Computed values

- AlGa3NP3 in Pmm2: HSE06 lowest optical phonon at the zone centre (negative if imaginary) 88.77 cm⁻¹
- Pb3Hf2SnO9 in P3m1: MACE-MPA-0 (machine-learned potential) lowest optical phonon at the zone centre (negative if imaginary) 22.21 cm⁻¹
- ZnRb3F6 in P-1, lattice parameters set to K3ZnF6 values: PET-MAD-S 1.6 (machine-learned potential) lowest optical phonon at the zone centre (negative if imaginary) 61.15 cm⁻¹
- Al3In2P4Sb in R3m, +1% biaxial strain parallel to (11-20): PET-OMat-S (machine-learned potential) lowest optical phonon at the zone centre (negative if imaginary) 40.63 cm⁻¹